* reaction RuO(cymene)* → RuO* + cymene* on Ru(0001), cymene: p-cymene: harmonic transition-state theory on r²SCAN+rVV10//rev-vdW-DF2 (remark: the same calculation in rev-vdW-DF2 missed its lab check on barriers; only an estimate, as no saddle converged) log10 of the forward rate constant in s⁻¹ (200 °C) -1.7, log10 of the forward rate constant in s⁻¹ (300 °C) 1.0, log10 of the forward rate constant in s⁻¹ (400 °C) 2.8, log10 of the backward rate constant in s⁻¹ (300 °C, per site at unit coverages) -3.1